Computed values

compound & case & functional & remark & result \\
\hline
bare W(110) & reaction Al(iBu)3 → Al(iBu)2* + iBu* (Al(iBu)3 = triisobutylaluminium) at a full inhibitor layer of (dimethylamino)trimethylsilane (bound by SiMe3(NMe2) → SiC5H14N* + ½ H2; 2.0 per nm²), 1.48 nm² cell, gas at 10 Pa & transition-state theory on optB88-vdW//r2SCAN+rVV10 & not checked against measurements; from a constrained structure, not a true saddle; the inhibitors move aside, over an unknown barrier; with estimated vibrations & log10 of the forward rate constant from the adsorbed state (s⁻¹) at 250 °C -4.7 \\
amorphous SiO2 surface bearing 4.1 OH groups per nm² & reaction O-[C3H9Si]* + Ru(acac)2(CO)2 → O-Ru(acac)(CO)2* + [C3H9Si]acac (Ru(acac)2(CO)2 = bis(acetylacetonato)dicarbonylruthenium) at a full inhibitor layer of (dimethylamino)trimethylsilane (bound by SiMe3(NMe2) + H* → SiC3H9* + C2H7N; 2.8 per nm²), less one molecule per cell,, 1.45 nm² periodic slab, gas held at 10 Pa & transition-state theory on ωB97M-V//r2SCAN+rVV10 & not checked against measurements; a higher saddle may lie on the way; crowded by its periodic images; one patch of a glass that a learned potential made; the slab has a lower form; with estimated vibrations & log10 of the forward rate constant from the adsorbed state (s⁻¹) at 250 °C -15.4 \\
surface-hydroxylated (-111)-oriented monoclinic HfO2 carrying 2.3 terminally bound and 2.3 bridged OH per nm² & reaction Hf(NMe2)4 → Hf(NMe2)3* + NMe2* (Hf(NMe2)4 = tetrakis(dimethylamido)hafnium) at a full inhibitor layer of (dimethylamino)trimethylsilane (bound by SiMe3(NMe2) + H* → SiC3H9* + C2H7N; 3.1 per nm²), 1.31 nm² periodic slab, gas held at 10 Pa & transition-state theory on r2SCAN+rVV10 & not checked against measurements; from a constrained structure, not a true saddle; with estimated vibrations & log10 of the forward rate constant from the adsorbed state (s⁻¹) at 250 °C -37.0 \\
bare Ru(0001) & reaction HfCp2Me2 → Hf(C5H5)Me2* + C5H5* (HfCp2Me2 = bis(cyclopentadienyl)dimethylhafnium) at a full inhibitor layer of butanethiol (bound by BuSH → C4H9S* + ½ H2; 5.7 per nm²), 1.57 nm² cell, gas at 10 Pa & transition-state theory on optB88-vdW//r2SCAN+rVV10 & not checked against measurements; a surface atom is drawn up, over an unknown barrier; from a constrained structure, not a true saddle; with estimated vibrations & log10 of the forward rate constant from the adsorbed state (s⁻¹) at 250 °C -48.4 \\
clean (111) surface of copper & reaction [C6H6N]* + TiI4 → I* + [C6H6N]TiI3 at a full inhibitor layer of aniline (bound by aniline → C6H6N* + ½ H2; 5.4 per nm²), 1.48 nm² periodic slab, gas held at 10 Pa & transition-state theory on optB88-vdW//r2SCAN+rVV10 & not checked against measurements; a lower path may exist; from a constrained structure, not a true saddle; with estimated vibrations & log10 of the forward rate constant from the adsorbed state (s⁻¹) at 400 °C -34.5 \\
TiN (100), bare & reaction GaCl3 → GaCl2* + Cl* at a full inhibitor layer of butanethiol (bound by BuSH → C4H9S* + ½ H2; 5.6 per nm²), 1.78 nm² periodic slab, gas held at 10 Pa & transition-state theory on optB88-vdW//r2SCAN+rVV10 & not checked against measurements; from a constrained structure, not a true saddle; the inhibitors move aside, over an unknown barrier; the reference layer relaxed to a lower form; the top may be a constrained point on the way into the layer; with estimated vibrations & log10 of the forward rate constant from the adsorbed state (s⁻¹) at 250 °C -2.6 \\